DFT results

crystal & system & functional & remark & mean reaction energy (from zero up to this coverage) [eV] & mean reaction energy (from 0.8 per nm² up to this coverage) [eV] \\
\hline
SnO$_{2}$(110) (rutile, fluorinated, 4.7 terminal + 4.7 bridging F per nm²) after 1:2 replacement of O by F at 1.6 O sites per nm² & reaction O(surface) + 2 HF(g) → 2 F(surface) + H2O(g), 1.29 nm² cell & RPBE//r2SCAN+rVV10 & not checked against measurements; a rebuilt layer, which a real surface needn't reach; sensitive to the slab's thickness & 0.11 & 0.41 \\